Formula & Case & Functional & Remark & Singlet TS enthalpy at 298 K with respect to the isolated reactants (step 2 of 2) [kJ mol⁻¹] \\
\hline
gas-phase ligand exchange Rh(acac)(cod) + AlCl3 → Rh(cod)Cl + Al(acac)Cl2 & acac: acetylacetonate, cod: 1,5-cyclooctadiene & PW6B95-D3(BJ)//ωB97X-D3(BJ) & not checked against measurements; a lower saddle may exist; a far lower saddle may exist & -157.3 \\